Calculated properties

Crystal & Method & Valence-band offset (film minus the substrate) [eV] \\
\hline
cubic PbS(100) with a tetragonal Hg2GeSe4(001) overlayer & r2SCAN+rVV10 with HSE06 band edges & -1.07 \\